Calculated properties

1. hydrogen-modified silicon (100) (starting surface: clean, p(2×2) asymmetric dimers, amount added: 3.4 atoms/nm²), recoil ejection of H from the surface, PKA: outermost H with 1 H–Si bond to the surface, direction: outward normal, cell: 1.18 nm², temperature: 0 K: r²SCAN molecular dynamics (remark: this method missed its lab check on differences between elements' cohesive energies) threshold recoil energy E<sub>th</sub> 3.60 eV, recoil threshold in units of the frozen-atom removal energy 1.03